DFT results

HSE run on ZrSiC₂ in P6₃mc finished: theoretical E_gap = 1.22 eV
r²SCAN run on CdO in Cmcm, on the lattice of HgO (remark: doubtful: so small a gap may close between the k-points) finished: theoretical E_gap = 0.04 eV; vs experimental value: unstrained CdO (phase not stated): optical gap 2.1 eV (table mostly from optical gaps)
HSE06@PBE run on Se in P3₁21, -2.4% biaxial strain in the (0001) plane finished: theoretical E_gap = 0.76 eV; vs experimental value: unstrained Se (hexagonal, P3121): band gap 1.77 eV
SCAN run on ordered TaTe₁.₅Se₀.₅ in P3m1 finished: theoretical E_gap = 0.00 eV